Within LDA, PtNiNa4Se4 (space group Cm) is found to have a formation energy referenced to the Cmc21 phases of Na2PtSe2 and Na2NiSe2 of 7.304 meV per atom.